DFT results

CCSD(T)//ωB97X-D3(BJ) gives the gas-phase reaction e + IrOBr → IrO + Br⁺ + 2e (remark: not checked against measurements; some of this molecule's thresholds have a large triples correction; spin-contaminated; a ground state's spin is unsure) a 0 K thermochemical threshold energy of 15.38 eV.

PBE0-D3(BJ) gives gaseous AlF3(SMe2) a dipole moment of 6.06 D, a HOMO eigenvalue of -8.76 eV, a computed HOMO-LUMO separation of 8.18 eV, a zero-point vibrational energy (ZPVE) of 225.0 kJ/mol, a standard-state entropy at 298 K of 414 J/(mol K) and a calculated harmonic wavenumber of the strongest IR absorption band of 380 cm^-1.

scalar-relativistic r2SCAN predicts that the Ca + Bi system (two neutral atoms in free space) (pair energy minus the sum of the isolated-atom energies, lowest state found) (remark: not checked against measurements) has a V(r = 0.7 Å) of 767.6 eV, a V(r = 0.8 Å) of 472.5 eV, a V(r = 0.9 Å) of 304.5 eV and a V(r = 1 Å) of 202.8 eV.

LAK gives D024 ZrPt3 (r2SCAN-optimized geometry) a ballistic-limit conductance per cross-sectional area, current crossing the (0001) plane of 0.168 ×10¹⁵ S/m², a ballistic-limit conductance per cross-sectional area, current crossing the (10-10) plane of 0.105 ×10¹⁵ S/m², a ballistic-limit conductance per cross-sectional area, current crossing the (11-20) plane of 0.105 ×10¹⁵ S/m² and a ballistic-limit conductance per cross-sectional area, current crossing the (10-11) plane of 0.122 ×10¹⁵ S/m².

r2SCAN+rVV10 gives the reaction Hf* + 4 F* + 4 Al(CH3)3(g) → Hf vacancy + Hf(CH3)4(g) + 4 AlF(CH3)2(g) at a top Hf atom (originally bonded to 6 F) on HfF4(100) (1.52 nm² cell) (remark: this method missed its lab check on which materials etch) an energy change of the overall reaction per etched atom of 4.82 eV.

r2SCAN+rVV10 gives WCl6 adsorbed on bare NiSi(010), in the setting Pnma, whose b is the shortest axis (coverage 0.89 per nm², intact) (remark: the thin slab distorts; the surface is metastable, as it has a lower form; at best metastable, as a reacted form is lower in r2SCAN+rVV10) a sum of the net atomic Bader charges over the adsorbate of -1.81 e, a ΔΦ_ads of 0.68 eV and an adsorbate spin magnetic moment from Hirshfeld partitioning (absolute value) of 0.96 Bohr magnetons.

r2SCAN ΔSCF on HSE06 geometries gives an O atom (bonded to 3 Hf at 2.06 to 2.16 Å; 3.5 Å from the defect's centre; 3.1 Å into the monoclinic HfO2 from the interface) at an O vacancy with added 2 H (charge +2; 0.9 Å into the monoclinic HfO2 from the interface) in a stack of HfO2 (monoclinic, (001) orientation) on SiO2 (amorphous) (remark: atoms' shifts narrowly missed their lab check; one small model of the interface) an O 1s BE shift vs. the same atom without the defect of 0.57 eV.

rev-vdW-DF2 predicts that solid Ti2(OiPr)4Cl4 (molecular solid, P21/c, 2 f.u. per primitive cell) has a mean Ti-Cl bond length of 2.270 Å, a mean Ti-O bond length of 1.936 Å, a mean bridged Ti-Ti distance of 3.227 Å, a shortest intermolecular H···H distance of 2.17 Å, a smallest intermolecular C–H separation of 2.80 Å and a smallest intermolecular Cl–H separation of 2.85 Å.

r2SCAN-D4/SMD//B3LYP-D4 predicts that the aqueous cleavage of the Si-N bond of SiH(NH2)2-NHSiH3 (a cluster model of hydrogen-rich nitride or polysilazane) by water (helped by H3PO4) (3 further explicit waters, etchant at 1 mol/L, associative path) (remark: this method missed its lab check; probably overstates the barrier, as another protonated group would leave first; ωB97M-V's Si-N barriers are far below those from measured etch rates) has an activation free energy at 25 °C (largest rise from the reactants or any earlier minimum, on or off the pathway) of 58.9 kJ/mol and a log10 of the per-bond transition state theory rate in s⁻¹ at 25 °C in 1 M etchant of 2.5.

DFT (LDA) predicts that tetragonal P42/nmc HfO2 co-doped with Nb on 3.12% of cation sites and N on 1.56% of anion sites (zero pressure, one Hf31NbO63N SQS) (remark: not checked against measurements) has a smallest pseudocubic lattice constant of 5.003 Å, an intermediate pseudo-cubic cell parameter of 5.003 Å and a longest cell edge in the pseudocubic setting of 5.102 Å.

PBEsol ΔSCF on r2SCAN+rVV10 geometries gives an N atom (bonded to 2 C, and to Al of the surface) of intact adsorbed pyridine on clean (10-10)-oriented AlN surface (adsorbed at a surface density of 1.08 × 10¹⁴ per cm²) (remark: not checked against measurements; less sure, as electrons probably drifted into a level that the hole pulls down) a core-level N 1s binding-energy shift (relative to N bonded to 2 C in gaseous pyridine) of 0.77 eV.

transition-state theory on optB88-vdW//r2SCAN+rVV10 (no better than guessing on published processes) predicts that the initial uptake of triethylaluminium after the inhibitor (dimethylamino)trimethylsilane (100 Pa; a full layer wherever it stays) on bare molybdenum(110) versus amorphous SiO2, OH coverage 4.1 nm⁻² (gas-phase precursor at a pressure of 10 Pa) (remark: r2SCAN+rVV10 missed its lab check on sticking probabilities; first steps on ideal surfaces, not a film's selectivity; one patch of a glass that a learned potential made; the slab has a lower form; this approach missed its lab check on selectivity; uptake on Mo(110) may be too high; uptake on SiO2 may be too high) has a base-10 logarithm of the uptake rate on Mo(110) relative to SiO2 at 150 °C of 18.1.